Compound & Space group & Method & Calculated bandgap [eV] \\
\hline
AuBr & P42/ncm & HSE06 & 2.59 \\